1. α-Al2O3 (space group R-3c), Ga on Al's site next to La on Al's site, charge +1, spin 1/2, about C1 symmetry, nucleus: La with 10 O at 2.14 to 3.04 Å, part of the defect, 4.16 Å from the atom with the most spin: DD-PBE0 on HSE06 geometries (remark: the isotropic part lacks core polarization) isotropic HFCC for lanthanum-139 43.2 MHz, anisotropic ¹³⁹La hyperfine coupling constant b (A∥ = a + 2b) 34.3 MHz
2. hydroxylated bixbyite Y2O3(111), with 3.1 bridging OH per nm², band of the skeletal bend at Y bonded to six O (mixed with the skeletal bend at Si bonded to three C and O; one mode per cell) at the reacting site after the step O-H* + SiMe3(NMe2) → O-SiMe3* + HNMe2, 1.9 nm² cell: rev-vdW-DF2 (remark: such values missed their lab check in r2SCAN+rVV10; the product may have lower forms; less sure, as it couples to atoms that were held) ω$_{harm}$ 306 cm-1
3. a-InZnO (In:Zn = 1:5), In atom (neighbours O at 2.09, 2.10, 2.20, 2.21 and 2.21 Å; nearest metal Zn at 2.97 Å), non-defective cell, melt-quench realization 4: r²SCAN ΔSCF (remark: not checked against measurements; a learned potential made the glass) In 3d XPS binding energy shift vs. the mean over In atoms in the defect-free film -0.10 eV
4. interfacial Ar in the Cu(111)/N-TiN(111) coincidence interface (N-terminated TiN), areal solute density 1/0.66 nm⁻², commensurate 4:3 surface cells, θ = 30°, ε(TiN) = -2.4%, -2.4%: r²SCAN (remark: not checked against measurements; an idealized interface, with no sites tried inside the TiN) solute segregation energy to the free Cu fracture surface relative to a substitutional site in bulk Cu (negative if bound) -6.03 eV
5. individual Zr atom on a free-standing 1H-MoSe$_{2}$ membrane with a defect cut from its upper face by removing one Mo and three Se atoms bonded to it, at the transition state for crossing the sheet: r²SCAN+rVV10 deformation energy of the sheet 0.91 eV
6. bare β-Ga2O3(010), C atom (bonded to 3 H and Si; one of 3 alike) of intact adsorbed SiMe3(NMe2), coverage 0.73 per nm²: r²SCAN on r²SCAN+rVV10 geometries (remark: the surface is metastable, as it has a lower form) net Bader charge of the carbon atom in the ground state -0.80 e, Q$_{Bader}$ of C (final state, incl. core-hole charge) -1.44 e, Bader electrons gained by the adsorbate upon core-hole creation (overestimates the charge transfer) 0.10, max–min spread in initial-state C 1s chemical shifts among like atoms 0.39 eV
7. amorphous InGaZnO4 with 6.9 OH per nm², N atom (bonded to 2 C and Hf, and to Ga of the surface) of intact adsorbed Hf(NEtMe)4, coverage 0.43 per nm²: r²SCAN ΔSCF on r²SCAN+rVV10 geometries (remark: not checked against measurements; one small patch, and a learned potential made the glass; the surface is metastable, as it has a lower form; at best metastable, as a reacted form is lower) N 1s core-electron binding energy (CEBE) relative to that of N with 2 C and one Hf as bonded neighbors in the free TEMAH molecule 0.51 eV, initial-state contribution to the N 1s core-level shift relative to N bonded to 2 C and Hf in gas-phase Hf(NEtMe)4 1.34 eV, N 1s core-level shift (final-state part only) vs. N bonded to 2 C and Hf in gas-phase tetrakis(ethylmethylamino)hafnium -0.83 eV
8. pristine (0001) surface of hexagonal La$_{2}$O$_{3}$, ordered monolayer of the phosphonic acid C10H6F17O3P (R-PO(OH)2 → RPO3H* + H*, R = 1H,1H,2H,2H-perfluorodecyl, H* on a surface anion): optB88-vdW on rev-vdW-DF2 geometries (remark: not checked against measurements; a small difference, which magnifies errors; at one density or more, protons moved, so the layer isn't quite the equation's product; at one density or more, includes a rearrangement of the surface) ΔE per added molecule (2.49 → 2.99 molecules/nm², ΔE < 0 favorable) -5.1 eV, ΔE per added molecule (2.99 → 3.74 molecules/nm², ΔE < 0 favorable) -4.0 eV
9. monoclinic hafnia, missing oxygen atom paired with a barium-on-hafnium substitution ($\mathrm{v_{O}}$–$\mathrm{Ba_{Hf}}$), oxygen site having 3 hafnium neighbours, mean distance 2.08 Å, excess of spin-up over spin-down worth 0 μB at charge 0 and 1 μB at charge -1: HSE mass-weighted structural difference ΔQ = (Σ m$_{i}$ ΔR_i²)^½ between charge states 0 and -1 4.15 amu^½ Å, largest atomic displacement between the 0 and -1 charge states 0.39 Å
10. α-cristobalite SiO2(101) with 4.9 single silanols per nm², band of the symmetric Si-C stretch of CH3 bonded to Si (mixed with the symmetric Si-O stretch of O bonded to two Si; one mode per cell) at the reacting site before the step O-SiMe3* + AlMe3 → O-AlMe2* + SiMe4 (earlier: SiMe3(NMe2) binds at O-H and loses NMe2 as HNMe2), 1.6 nm² cell: GGA-PBEsol (remark: not checked against measurements; less sure, as it couples to atoms that were held) out-of-plane IR intensity per cell 5.0 km/mol
11. the reaction IrH(PF3)4* → Ir(PF3)4* + H* on Ir(111) precovered with 1.9 PF3 per nm², 1.61 nm² cell: RPBE//rev-vdW-DF2 (remark: an adsorbed state may be short-lived; only a state on top of the layer, and a chemisorbed one may have been missed; no saddle, as the path falls straight to the products; further bonds break past the saddle; the reactant is unbound in this method, so this means little) proposed-path barrier height above the adsorbed initial state 1.39 eV
12. reaction AlH(CH3)2* → AlH(CH3)* + CH3* on Al-terminated RuAl(100) precovered with 1.9 dmbd per nm², 1.61 nm² cell, dmbd: 2,3-dimethylbutadiene: RPBE//rev-vdW-DF2 (remark: the program warned about an electronic state) reverse activation barrier from the separately adsorbed products 1.03 eV